First-principles data

At the r2SCAN ΔSCF on r2SCAN+rVV10 geometries level, an O atom (in C4H10AlO; bonded to C and Al) of reacted AlMe2(OiPr) (split into C4H10AlClO (with Cl from the slab, with no bond to the surface) and CH3 (on Si)) on Cl-terminated Si(100)-(2×1) (one Cl per dimer atom) (coverage 0.85 per nm²) (remark: not checked against measurements; other products may be lower) shows a core-level O 1s binding-energy shift (relative to O bonded to C and Al in gaseous AlMe2(OiPr)) of -0.56 eV, an initial-state part of the O 1s shift (relative to O bonded to C and Al in gaseous AlMe2(OiPr)) of 0.53 eV and a final-state (screening) part of the O 1s shift (relative to O bonded to C and Al in gaseous AlMe2(OiPr)) of -1.09 eV.
At the HSE06 ΔSCF on r2SCAN geometries level, an O atom (neighbours Zn at 1.86 Å (which has 3 O), In at 2.15 Å (6 O), In at 2.17 Å (6 O), In at 2.31 Å (5 O); 2.54 Å from the defect) at an O vacancy (charge 0; the missing O was bonded to 2 In, 1 Ga and 1 Zn; nearest metals Ga at 1.7 Å, In at 2.1 Å, In at 2.4 Å, Zn at 2.7 Å and Zn at 2.9 Å) in amorphous oxide with a metal composition of In:Ga:Zn = 2:1:3 (remark: not checked against measurements; a learned potential made the glass; it may ionize in a larger cell) shows a core-level O 1s binding-energy shift (relative to its element's mean in the defect-free film) of 0.26 eV.
According to r2SCAN ΔSCF, an O atom (bonded to 2 Hf at 2.15 to 2.26 Å and 3 W at 2.20 to 2.58 Å; 1.6 Å into the amorphous HfO2 from the electrode's outer plane) in a stack of W(110)/a-HfO2/W(110) (remark: atoms' shifts narrowly missed their lab check; one small model of the interface; the stack has a lower, rebuilt form; the shift's zero is unsure by a few tenths of an eV) has a core-level O 1s binding-energy shift (relative to the mean line 3 to 5.5 Å from the metal in the amorphous HfO2) of 0.54 eV.
According to PBEsol ΔSCF on r2SCAN+rVV10 geometries, an O atom (in C4H10AlO4; bonded to O and C; accepting an H bond from O) of the adsorbed product of the step O-AlMe(OiPr)* + O3 → O-Al(OiPr)(CH2-OOOH)* (earlier: AlMe2(OiPr) monomer binds at O-H and loses Me as CH4) on hydroxylated α-cristobalite SiO2(101) (single silanols, 4.9 OH/nm²) (coverage 0.61 per nm²) (remark: not checked against measurements; the product may have lower forms) has a core-level O 1s binding-energy shift (relative to O bonded to O in gaseous O3) of -1.66 eV.